formula & space group & theory & Cr atomic magnetic moment μ(Cr) [μB] & Pt atomic magnetic moment μ(Pt) [μB] \\
\hline
CrPt2Cu & P4/mmm, No. 123 & r²SCAN & 3.17 & -0.04 \\